First-principles data

Task: estimate the r2SCAN meta-GGA result for NdCoAsO in P4/nmm, tetragonal.
Answer: volume per atom 16.6 Å3/atom

Task: estimate the r2SCAN meta-GGA result for SrEu(CN2)Cl2 in Cm.
Answer: spacing between the uppermost valence band and the next one of like spin 0.00 eV

Task: estimate the r2SCAN meta-GGA result for Ca3Rh4Ge4 in I-43m, cubic.
Answer: Fermi-level density of states 0.38 per eV per atom

Task: estimate the r2SCAN meta-GGA result for Cu3Zn5 in P4/mmm, tetragonal (remark: metallic, and in good metals electrons carry most of the heat).
Answer: Pugh's ratio B/G 3.30, longitudinal wave velocity 4.56 km s⁻¹, shear-wave speed c_s 2.12 km s⁻¹, Debye sound velocity v_D 2.38 km s⁻¹, T_D 304 K and minimum lattice thermal conductivity 0.89 W/(m K)

Q: What does r²SCAN+rVV10 give for Y4SnSbN in Cmcm, orthorhombic?
A: The plasma frequency ω_p is 2.51 eV, the root-mean-square Fermi velocity is 3.70 ×10⁵ m/s, the resistivity–mean free path product (ρλ) is 30.6 ×10⁻¹⁶ Ω m², the plasma frequency along the direction where it is lowest is 2.19 eV, the maximum plasma energy ħω_p is 2.67 eV and the best-axis ρλ is 28.1 ×10⁻¹⁶ Ω m².

Q: What does r2SCAN meta-GGA give for HfRhIrSn in F-43m?
A: The Re ε_r at 633 nm wavelength is 12 and the imaginary part of the dielectric function at 633 nm is 11.

Q: What does r2SCAN meta-GGA give for the Mössbauer hyperfine parameters of 99Ru in Y2Ni3RuGa4 in P-4m2, tetragonal?
A: The isomer shift (IS) at the Ru site relative to Ru metal is -0.28 mm/s, the eQV_zz(Ru) is 0.50 mm/s, the EFG V_zz (Ru) is 6.49 ×10²¹ V/m² and the quadrupole asymmetry parameter for ruthenium is 0.00.

Q: What does r²SCAN+U give for NaCr2MoF8 in C2/m, monoclinic?
A: The distance between the nearest chromium and fluorine atoms is 1.94 Å, the distance between the nearest molybdenum and fluorine atoms is 2.07 Å and the distance between the nearest sodium and fluorine atoms is 2.21 Å.

Task: estimate the r2SCAN meta-GGA result for La2Rh2Zn in C2/c.
Answer: formation energy per atom -0.72 eV atom⁻¹

Q: What does r2SCAN meta-GGA give for NbPSe in Immm?
A: The unscreened Drude plasma energy is 2.98 eV, the smallest eigenvalue of the unscreened plasma frequency tensor is 2.23 eV, the energy of the lowest plasmon mode is 20.82 eV, the absorptance averaged over the solar spectrum in the opaque limit is 53 %, the visible light transmittance of a 10 nm film is 25 % and the spectral width of the hyperbolic regime is 0.00 eV.

Q: What does r²SCAN+SOC give for Ba2SnTe3 in P-3m1, trigonal?
A: The valence-band spin-splitting energy is 0.00 meV, the valence-band spin-splitting coefficient α is 0.00 eV Å, the conduction-band spin splitting is 0.00 meV and the conduction band spin splitting parameter α_c is 0.00 eV Å.

Q: What does r2SCAN meta-GGA give for Ca3PtSi3 in C2/m, monoclinic (remark: metallic, and in good metals electrons carry most of the heat)?
A: The Pugh's ratio B/G is 1.58, the longitudinal wave velocity is 5.40 km s⁻¹, the shear-wave speed c_s is 3.17 km s⁻¹, the Debye sound velocity v_D is 3.51 km s⁻¹, the T_D is 376 K and the minimum lattice thermal conductivity is 0.84 W/(m K).

Task: estimate the HSE06 hybrid DFT result for Rb2BO3 in P63/mmc, hexagonal.
Answer: calculated energy band gap 2.03 eV

Q: What does r²SCAN+rVV10 give for BaCaN in R3m, rhombohedral (remark: metallic, and in good metals electrons carry most of the heat)?
A: The Pugh's ratio B/G is 2.66, the longitudinal wave velocity is 3.42 km s⁻¹, the shear-wave speed c_s is 1.71 km s⁻¹, the Debye sound velocity v_D is 1.92 km s⁻¹, the T_D is 187 K and the minimum lattice thermal conductivity is 0.41 W/(m K).

Task: estimate the r2SCAN meta-GGA result for tristrontium uranate (Sr3UO6) in P21/c, monoclinic.
Answer: density-of-states mass of conduction electrons 33 mₑ, conduction band effective density of states N_c at 300 K 4.8e+21 cm^-3, CB1–CB2 separation 0.00 eV, hole effective mass m_h* 2.9 mₑ, hole density-of-states effective mass 3.0 mₑ and N_v at 300 K 1.3e+20 cm^-3

Task: estimate the r2SCAN meta-GGA result for Ti6BBi2 in P-62m, hexagonal.
Answer: unsigned quadrupole coupling constant (QCC) of Bi 97.1 MHz and frequency of the uppermost Bi NQR line 16.2 MHz